Computed values

When B2NSb [P3m1] is calculated with LDA, the formation energy is 0.61 eV/atom. We ran MACE-MPA-0 (machine-learned potential) on PtNi$_2$ [Cmmm] and found that its formation energy is -0.07 eV/atom. When ZrSSe [R3m] is calculated with LDA, the formation energy is -1.36 eV/atom. We ran MACE-MPA-0 (machine-learned potential) on Zr$_2$Nb$_3$N$_5$ [R-3m] and found that its formation energy is -1.28 eV/atom. When HgZnAsBr [R3m] is calculated with PBEsol, the formation energy is -0.21 eV/atom. When Ti3Mo3Al4 [Amm2] is calculated with r²SCAN (remark: doubtful: it includes the strain energy of another functional's geometry), the formation energy is -0.30 eV/atom. We ran SevenNet-0 (machine-learned potential) on MgScLuO$_4$ [I4mm] and found that its formation energy is -2.97 eV/atom. When TiPd$_2$Cd [P4/mmm] is calculated with MACE-MPA-0 (machine-learned potential), the formation energy is -0.52 eV/atom. When Co$_2$NCl [P3m1] is calculated with PBE (remark: doubtful: it includes the strain energy of another functional's geometry), the formation energy is 0.10 eV/atom. When CoFePt3Ni3 [P-4m2] is calculated with MACE-MPA-0 (machine-learned potential), the formation energy is -0.12 eV/atom. We ran PBE+U on Eu$_4$Ir$_7$As$_6$ [Im-3m] and found that its formation energy is -0.54 eV/atom. We ran LDA on Al$_2$InN$_3$ [P-3m1] and found that its formation energy is -0.98 eV/atom. When AlGaN2 [C2/m] is calculated with rev-vdW-DF2, the formation energy is -0.61 eV/atom. When CoNi$_3$AgCd$_3$ [P4mm] is calculated with PET-OMat-S (machine-learned potential), the formation energy is 0.20 eV/atom. When Fe$_5$Co$_3$Pd$_2$ [P4/mmm] is calculated with LDA, the formation energy is 0.05 eV/atom. When In$_4$BP$_3$Sb$_2$ [R3m] is calculated with vdW-DF2, the formation energy is 0.18 eV/atom. When HfSi2 [I4/mmm] is calculated with r²SCAN, the formation energy is -0.28 eV/atom. We ran rev-vdW-DF2 on ordered MoS$_{1.5}$Se$_{0.5}$ [Pmn2$_1$] and found that its formation energy is -0.94 eV/atom. When Co$_2$RhAl [Immm] is calculated with PET-OMat-S (machine-learned potential), the formation energy is -0.31 eV/atom. When BaSeO [Cc] is calculated with PBEsol, the formation energy is -1.72 eV/atom. We ran r²SCAN+SOC on Hf$_2$WC$_3$ [I4/mmm] and found that its formation energy is -0.68 eV/atom. When Pd3La3TlGa2 [P-6] is calculated with PBE, the formation energy is -0.62 eV/atom. When ordered Si$_{0.5}$Ge$_{0.5}$ [P6$_3$/mmc] is calculated with RPBE (remark: doubtful: it includes the strain energy of another functional's geometry), the formation energy is 0.39 eV/atom. We ran PBEsol on Mn$_2$OSe [P-4m2] and found that its formation energy is -0.90 eV/atom. When SnBi$_2$Te$_4$ [I-4m2] is calculated with r²SCAN (remark: doubtful: it includes the strain energy of another functional's geometry), the formation energy is -0.16 eV/atom. When SnBi2Te4 (R-3m) is measured, the formation enthalpy is -170.5 kJ/mol (298 K, EMF). We ran r²SCAN on Fe$_2$CoPt [P2/m] (remark: doubtful: it includes the strain energy of another functional's geometry) and found that its formation energy is -0.11 eV/atom. We ran SevenNet-l3i5 (machine-learned potential) on Sr$_2$PbTiO$_6$ [P4/mmm] and found that its formation energy is -2.35 eV/atom. When MgAg$_5$P [P4/mmm] is calculated with PET-OMat-S (machine-learned potential), the formation energy is -0.01 eV/atom. We ran PBE on TaNb2P3 [Cm] (remark: doubtful: it includes the strain energy of another functional's geometry) and found that its formation energy is -1.01 eV/atom. We ran PET-OMat-S (machine-learned potential) on Ge2SbGaTe5 [P3m1] (P3m1 order with 10% unlike pairs) (remark: doubtful: it includes the strain energy of another functional's geometry) and found that its formation energy is -0.10 eV/atom. We ran PBE+rVV10L on ordered Ba$_{0.5}$Sr$_{0.5}$NbO$_3$ [P4/mmm] (remark: doubtful: it includes the strain energy of another functional's geometry) and found that its formation energy is -2.96 eV/atom. When Sn$_2$HgSeTe$_2$ [P3m1] is calculated with PBEsol, the formation energy is -0.23 eV/atom.